| Crystal | Symmetry | Case | Functional | Remark | Result |
|---|---|---|---|---|---|
| corundum (alumina) | - | Hf-vacancy pair (Hf_{Al}–V_{Al}), charge -1, spin 1/2, about C1 symmetry, nucleus: O with 4 Al at 1.86 to 2.02 Å, 2.5 Å from the atom with the most spin | r2SCAN on HSE06 geometries | in a test radical the isotropic part was over 25% off the all-electron value | ¹⁷O isotropic hyperfine coupling constant -20.4 MHz; ¹⁷O anisotropic HFCC A_aniso (A∥ = A_iso + 2A_aniso) -20.8 MHz |
| diamond cubic silicon | #227 | Se-Cl pair (Se_{Si}–Clᵢ), charge 0, spin 1/2, about Cs symmetry, nucleus: Si with 4 Si at 2.35 to 2.36 Å, 4.65 Å from the atom with the most spin, mean of 2 alike | DFT-HSE06 | probably depends on the cell's size; sensitive to the k-mesh; the isotropic part lacks core polarization | ²⁹Si A-tensor principal component of least magnitude -21.5 MHz; intermediate-magnitude principal value of the ²⁹Si hyperfine tensor -21.5 MHz; ²⁹Si A-tensor eigenvalue of greatest magnitude -22.1 MHz |
| gas-phase abstraction Ru(Me-amd)2(CO)2 + CH3 → Ru(CH3NC(CH2)NCH3)(Me-amd)(CO)2 + CH4 | - | Me-amd: N,N'-dimethylacetamidinate | ωB97M-V//ωB97X-D3(BJ) | this method missed its lab check on activation energies | enthalpy of activation at 298 K (doublet pathway, from separated reactants) 42.5 kJ/mol |
| wurtzite GaN | P63mc | Ca on Ga's site next to P on N's site, net spin 1 μB at charge 0 and 0 μB at charge -1 | DFT-HSE06 | the pair isn't bound at some charges; such barriers missed their lab check, and real ones can be far lower | classical activation energy for electron capture at charge 0, from the CC diagram 1.03 eV; E_b (Marcus), electron capture, q = 0 1.14 eV; Marcus barrier for hole capture in charge state -1 0.14 eV |
| hydroxylated monoclinic ZrO2(-111), with 4.5 bridging OH per nm² | - | C atom (bonded to 2 H, C and Ga; C-C 1.53 Å, C-Ga 1.98 Å; one of 2 alike) of intact adsorbed GaEt3, coverage 0.75 per nm² | r2SCAN ΔSCF on r2SCAN+rVV10 geometries | its lab check passed, but had no case like this; a bond of the surface opens | C 1s binding energy (referenced to the vacuum level of the adsorbate-free surface, calibrated to one measured line) 288.01 eV |
| H-covered 4H-SiC(0001̄) with one adatom bound to each topmost C | - | etch step (*Si)2CH2 + H(g) → (*Si)CH3 + *Si• (H• breaking the C-Si back bond, from the C side; once the site has reacted with 1 H2), simulation box with 0.98 nm² in-plane area | HSE06-D3(BJ)//r2SCAN+rVV10 | on the hexagonally stacked one of this polytype's two terraces | calculated pre-reaction bandgap of the thin slab with surface states 3.49 eV; energy of the highest occupied state of the initial slab, referenced to vacuum -4.55 eV; slab conduction band minimum (CBM) including surface states, relative to vacuum, before reaction -1.06 eV; calculated thin-slab bandgap (transition state, surface states included) 2.16 eV; calculated E_g of the thin slab with adsorbed products, surface states included 1.62 eV |
| zircon (ZrSiO₄) | - | substitutional Al impurity at the Si site, charge 0, spin 1/2, about Cs symmetry, nucleus: Al with 4 O at 1.70 to 1.82 Å, part of the defect, 1.82 Å from the atom with the most spin | r2SCAN on HSE06 geometries | a lower, rearranged state exists; the sign means little, as η is near 1 | aluminum-27 nuclear quadrupole coupling eQV_zz/h 12.0 MHz |
| InGaZnO₄ (space group R3m) doped with 3.1×10²¹ cm⁻³ Pb on 25% of the Ga sites | - | crystal with Ga layers distinct from Zn layers, charge-neutral ordered dopants, undoped r2SCAN cell, 3m dopant site | DFT-r2SCAN | not checked against measurements | average distance from Pb to its nearest neighbors 2.140 angstrom; minimum nearest-neighbour distance of Pb 2.111 angstrom; longest Pb nearest-neighbor bond length 2.203 angstrom; Pb off-centering distance 0.10 angstrom; average nearest-neighbor distance of the replaced atom in the undoped crystal 1.932 angstrom |
| Al(C₂H₅)I₂* → Al(C₂H₅)I* + I*, Al/Cu-terminated θ-CuAl₂(101) | - | - | harmonic transition-state theory on rev-vdW-DF2 | this method missed its lab check on barriers | log10(k_1/s⁻¹), forward step, T = 200 °C 12.3; log10(k_1/s⁻¹), forward step, T = 300 °C 12.3; log10(k_1/s⁻¹), forward step, T = 400 °C 12.3; lg(k_rev/s⁻¹) at 300 °C, site-normalised, unit coverages 11.7; reactive sticking coefficient at 300 °C (log10) 0.0 |
| HfZrO4 | Pc | N on O's site, on the O site with 2 Hf + 2 Zr neighbours at a mean 2.19 Å, net spin 1 μB at charge 0 and 0 μB at charge -1, in a metastable form at charge 0 | DFT-HSE06 | one charge is never the lowest (negative U); such barriers missed their lab check, and real ones can be far lower | classical activation energy for electron capture at charge 0, from the CC diagram 1.61 eV; E_b (Marcus), electron capture, q = 0 1.75 eV |
| H loss from Si₃H₈* to give SiH₃SiH₂SiH₂* and H* on the Si-terminated (111) facet of NiSi₂ already carrying 15.6 Ni adatoms per nm² | - | slab area 1.15 × 10⁻¹⁴ cm² per cell | harmonic transition-state theory on r2SCAN+rVV10//rev-vdW-DF2 | the same calculation in rev-vdW-DF2 missed its lab check on clean surfaces' barriers; an adsorbate has partly split; an adsorbed state may be short-lived | lg(k_rev/s⁻¹) at 300 °C, site-normalised, unit coverages 5.8 |
| gaseous RuHCl4I | - | - | ωB97M-V//ωB97X-V | the singlet is spin-contaminated, so the true gap may be twice this; spin-contaminated; a species has a lower, rearranged form | spin-state splitting (singlet minus triplet) 39.5 kJ/mol |
| plasma-free ALD of CoAl on Al/Co-terminated CoAl(110) using CoCl₂(TMEDA) followed by Al(CH₃)₃ and then H₂ | - | doses: 10 Pa for 2 s then 100 Pa for 10 s then 100 Pa for 10 s, with 5 s purges, tmeda: tetramethylethylenediamine | a mean-field microkinetic model on r2SCAN+rVV10//rev-vdW-DF2 (worse than guessing on published processes) | this model missed its lab check; the model has no sink for the precursor's carbon, so any that stays limits growth; the slab's lower magnetic state isn't used; the cycles deposit an excess of the co-reactant's metal, with solid Al4C3 favoured; the co-reactant alone keeps depositing its own metal | net number of Al atoms deposited per unit area per cycle at 300 °C 1.6 atoms/nm²; net number of Co atoms deposited per unit area per cycle at 300 °C 0.0065 atoms/nm² |
| first intermediate in the aqueous cleavage of the Ge-O bond of Ge(GeH3)(OH)2-OGeH3 (a cluster model of germanium's native oxide) by H2O2 (keeping its O-O bond) | - | 3 further explicit waters, etchant at 1 mol/L, associative path; at this point: adduct | B3LYP-D4/C-PCM | - | r(Ge–O_leaving) 1.828 angstrom |
| beta-gallium oxide | - | C-S pair (C_{O}–S_{O}), charge +1, spin 1/2, on the O site with 3 Ga at a mean 1.91 Å and the O site with 3 Ga at a mean 1.91 Å, about C1 symmetry, nucleus: Ga with 5 O at 1.92 to 2.03 Å, 4.29 Å from the atom with the most spin | DFT-HSE06 | this charge is never the stable one; the isotropic part lacks core polarization | ⁶⁹Ga principal hyperfine coupling constant (smallest in magnitude) 18.9 MHz; ⁶⁹Ga A-tensor eigenvalue of intermediate magnitude 19.0 MHz; principal value of A(⁶⁹Ga) with the greatest magnitude 28.8 MHz |
| Si₂Cl₆* on Ni–Si-terminated NiSi(111) with 1.9 preadsorbed Cp groups per nm² | - | slab area 1.54 × 10⁻¹⁴ cm² per cell | r2SCAN+rVV10//rev-vdW-DF2 | the same calculation in rev-vdW-DF2 missed its lab check on clean surfaces; the clean surface's cell may differ in width | adsorption energy relative to that on the clean surface (positive = destabilized) -0.12 eV |
| α-cristobalite SiO2(101) with 4.9 single silanols per nm² | - | band of the rock of CH3 bonded to N (the 2nd highest in wavenumber of 3 such; 3 modes per cell) at the reacting site after the step La-O-H* + Hf(NMe2)4 → La-O-Hf(NMe2)3* + HNMe2 (earlier: LaCp3 binds at O-H and loses Cp as CpH, then H2O replaces the grafted group's Cp with OH, releasing CpH (twice)), 1.6 nm² cell | rev-vdW-DF2 | such values missed their lab check in r2SCAN+rVV10; other bonds also changed, which the equation doesn't show; the product may have lower forms | intensity-weighted centroid of the harmonic frequencies 1117 cm-1 |
| Ru₂Al₃ | #139 | V_Al–B complex, lowest-energy Al site | r2SCAN+rVV10 on rescaled r2SCAN geometries | not checked against measurements | log10 of the vacancy concentration per host atom required to trap 50% of the B at 100 °C -41.4; log10 of the vacancy concentration per host atom required to trap 50% of the B at 400 °C -23.3; log10 of the vacancy concentration per host atom required to trap 50% of the B at 800 °C -14.9 |
| 1L CuYP₂S₆ (CuInP₂S₆ prototype) | - | in a form with the mobile ion in the middle plane, moved towards the phosphorus, on the polar form's lattice | DFT-PBEsol | not checked against measurements | total energy minus that of the polar form 109.09 meV per 10-atom cell |
| SiO₂/GaN stack with interfaces on the polar GaN faces | - | interstitial H (charge -1; 4.0 Å into the amorphous SiO2 from the interface at the N face (000-1) of GaN; nearest its centre are H at 0.0 Å, Ga at 1.5 Å and O at 2.6 Å) in a stack | PBEsol on HSE06 geometries | atoms' shifts narrowly missed their lab check; one small model of the interface; atoms move off their sites | initial-state Si 2p BE with the defect minus that without it, for one atom 3.1 Å from the defect center -0.09 eV; defect-induced initial-state O 1s binding-energy shift for one atom 3.2 Å from the defect center (higher-valued of 2 site types at that distance) -0.21 eV |
| amorphous ternary oxide containing gallium and zinc in a mole ratio of 5 to 1 | - | O atom (bonded to 3 Ga; 3.47 Å from the defect) at interstitial H (charge -1; as a hydroxyl; nearest metals Ga at 2.4 Å, Ga at 2.5 Å, Ga at 2.6 Å, Ga at 2.6 Å and Ga at 2.9 Å) | DFT-r2SCAN | not checked against measurements; a learned potential made the glass; metals trap two of the electrons; includes a lasting rearrangement of the glass; without the cell's charged background, about 0.2 eV higher per unit of positive charge; with the core hole its sign may differ | initial-state ΔBE(O 1s) vs. the O mean in the defect-free film 0.23 eV; initial-state chemical shift of the O 1s XPS binding energy from the same atom's defect-free value 0.01 eV |
| a free-standing (101) film of 6 cation layers cut from tetragonal (P42/nmc) ZrO2 | - | indexed on a 3.6 × 3.6 × 5.2 Å cell, bare, doped with 2 Sm for Zr and 1 O vacancy per 45 Å² cell, dopants in the second cation layer | one-shot HSE06 on r2SCAN+rVV10 orbitals and geometries | not checked against measurements; the k-mesh can miss a band edge; 4f levels left out | ionization energy of the surface near the dopants 6.75 eV; IP (far surface) 7.89 eV; EA (surface nearest the dopants) 1.55 eV; E_vac − E_CBM at the far surface 2.69 eV; calculated band gap E_g (counting any surface states) 5.20 eV |
| amorphous-phase InGaZnO₄ | - | metal atom (of those within 4 Å) whose 1s level changes most at an O vacancy (charge +2) | r2SCAN ΔSCF | not checked against measurements; a learned potential made the glass; without the cell's charged background, about 0.2 eV higher per unit of positive charge; some sites include a lasting rearrangement of the glass | In 3d BE shift vs. the defect-free film's In mean (average of 24 In sites) 0.41 eV; minimum In 3d core-level binding-energy shift over 24 In sites (relative to the In mean in the defect-free film) -0.17 eV; XPS binding-energy shift of In 3d from the indium average in the defect-free film (highest value among 24 sites where the probed atom is In) 0.84 eV |
| the aqueous conversion of [Hg(SO4)(OH)(H2O)2]⁻ (distorted seesaw, singlet, ligand bound by 1 sulfuryl O) to [Hg(SO4)(OH)]⁻ (linear, singlet, ligand bound by 1 sulfuryl O) | - | balanced by liquid water; ligand, in any protonation state: sulfate | r2SCAN-D4/SMD//B3LYP-D4 with no outer waters | not checked against measurements | change in standard Gibbs free energy at 25 °C -4.0 kJ/mol |